Simulation summary

hexagonal Re (rhenium) (P6_3/mmc), C hopping between interstitial positions, fast-diffusion direction, parallel to the (001) plane; RPBE + harmonic transition-state theory on rescaled r2SCAN geometries and vibrations (remark: the same calculation in r2SCAN missed its lab check on diffusivities); log10 of the diffusion coefficient in m²/s at 100 °C -37.9; log10 of the diffusion coefficient in m²/s at 400 °C -23.6; log10 of the diffusion coefficient in m²/s at 800 °C -16.9; activation energy for diffusion from the Arrhenius slope at 400 °C 2.39 eV; log10 D0 (D0 in m²/s, T = 400 °C) -5.7
orthorhombic MoN (molybdenum mononitride) (Pnma), Cl hopping between interstitial positions, ground state Cl_N with the N atom pushed out, slow axis [001]; PBEsol + harmonic transition-state theory on rescaled r2SCAN geometries and vibrations (remark: not checked against measurements; the small cell strains the interstitial, raising its energy; the small cell strains the saddle, raising its energy; an unconverged hop may be higher; a lower path may have been missed; most of the impurity would be trapped at vacancies, so a measured diffusivity would be lower); log10 of the diffusion coefficient in m²/s at 100 °C -78.0; log10 of the diffusion coefficient in m²/s at 400 °C -46.0; log10 of the diffusion coefficient in m²/s at 800 °C -31.3; activation energy for diffusion from the Arrhenius slope at 400 °C 5.30 eV; log10 D0 (D0 in m²/s, T = 400 °C) -6.4